Compound, Symmetry, Case, Theory, Result, observed
Ag2AlCrO4, P-3m1, -, r2SCAN+U, largest atom-resolved magnetic moment 2.40 μB; spontaneous magnetization 0.00 T; energetic preference for ferromagnetism over the lowest-lying alternative ordering -20 meV per magnetic atom, -
NiSi2, Fm-3m, -, r²SCAN, magnetic moment 0.00 Bohr magnetons per atom, -
PbBiO2F, P21/m, temperature: 300, "PET-MAD, anharmonic (SCPH), static frequency at 300 K, on a structure that the potential relaxed and DFT didn't", "static ω(Γ) of the lowest optical branch at T = 300 K (SCPH, MLIP) 22 cm^-1", -
Gd6NiAl2, Immm, -, r²SCAN, E_form -0.25 eV atom⁻¹, -
Ni2PdF6, P42/mnm, -, r²SCAN, cell volume per atom 12.0 Å^3/atom, -
CaTc2Si2, I4/mmm, -, r²SCAN, ρ 5.58 g/cm³; energy relative to the most stable decomposition products 16 meV per atom; electronic density of states at the Fermi level N(E_F) 0.49 per eV per atom, -
YbAgAs, P-62m, -, r²SCAN, calculated band gap 0.00 eV, -
thorium oxide difluoride, P21/c, -, GGA-PBE, magnetic moment 0.00 Bohr magnetons per atom, -
cesium trifluorostannate, R3m, -, HSE, calculated band gap 4.26 eV, -
gadolinium ditelluride, Immm, -, r²SCAN, ρ 7.22 g/cm³; energy relative to the most stable decomposition products 26 meV per atom; cohesion energy 4.22 eV atom⁻¹; electronic density of states at the Fermi level N(E_F) 0.32 per eV per atom, -
CsGdZnTe3, Cmcm, -, r2SCAN+rVV10, calculated band gap 1.78 eV, "band gap = 2.12 eV (orthorhombic, approximate)"
RbLu3Au2O6, R-3m, -, HSE, cell volume per atom 16.0 Å^3/atom, -